DFT results

a-InGaZnO4 (low density, 5.53 g/cc), O atom (bonded to 2 Ga and 1 Zn; 3.09 Å from the defect) at interstitial H (charge -1; as a hydroxyl; nearest metals Ga at 2.4 Å, Zn at 2.5 Å, Zn at 2.5 Å, Zn at 2.9 Å and Ga at 3.1 Å) by r2SCAN (remark: such values missed their lab check; a learned potential made the glass; it may ionize in a larger cell; metals trap two of the electrons, and in HSE06 such forms are almost never as stable as charge +1; includes a lasting rearrangement of the glass) -> ¹⁷O quadrupolar coupling constant C_Q 4.29 MHz, electric field gradient asymmetry parameter 0.74
low quartz (SiO2), Mg atom occupying a Si lattice site adjacent to a N atom occupying an O lattice site, charge 0, spin 1/2, about C1 symmetry, nucleus: Si with 4 O at 1.60 to 1.71 Å, 2.87 Å from the atom with the most spin by DD-PBE0 on HSE06 geometries -> N↑ − N↓ in the atom's Voronoi cell 0.006 electrons
ZrO2 in the tetragonal P42/nmc phase with 3.12% indium and 3.12% niobium substitution on the cation sublattice, zero external stress, random alloy modelled by one Zr30InNbO64 SQS by LDA (remark: the same calculation in r2SCAN+rVV10 missed its lab check) -> mean static dielectric constant at fixed strain 43.1, smallest principal static relative permittivity, strain-clamped 20.2, middle eigenvalue of the static dielectric tensor at fixed strain 54.0, highest principal component of the static clamped-strain permittivity 55.1
freestanding 2H-phase MoTe2 monolayer with two neighboring Te vacancies in the same Te plane by rev-vdW-DF2 (remark: such values missed their lab check) -> transition level ε(+/0) measured from the VBM -0.19 eV, transition level ε(+/0) measured down from the CBM 1.30 eV, position of the +1/0 defect transition level relative to E_vac -5.27 eV
monoclinic (P21/c) Hf0.5Zr0.5O2 with Gd on 12.5% of the cation sites and Nb on 12.5% of the cation sites, stress-free, one quasi-random Hf12Zr12Gd4Nb4O64 cell by PBEsol -> mean static dielectric constant at fixed strain 21.4, smallest principal static relative permittivity, strain-clamped 17.1, middle eigenvalue of the static dielectric tensor at fixed strain 22.4, highest principal component of the static clamped-strain permittivity 24.8
free-standing β-Ga2O3 (001) slab (C2/m phase) with 6 cation layers, indexing cell 12.2 × 3.0 × 5.8 Å, surface cell 2×1, HCl coverage per face: 2 per 37 Å² by r2SCAN on r2SCAN+rVV10 geometries (remark: not checked against measurements; sensitive to the arrangement of H) -> magnitude of the vacuum-level step across the film 0.00 eV
wurtzite Al0.67Sc0.33N with O on 6.25% of the anion sites and compensating vacancies on 2.08% of the cation sites, stress-free, one quasi-random Al31Sc16N45O3 cell by PBEsol -> c-axis longitudinal acoustic velocity with piezoelectric stiffening 8.35 km s⁻¹
gaseous CoCp(CO)(py), py: pyridine by PBE0-D3(BJ) (remark: a ground state's spin is unsure) -> energy of the singlet state above the triplet state 2.6 kJ mol⁻¹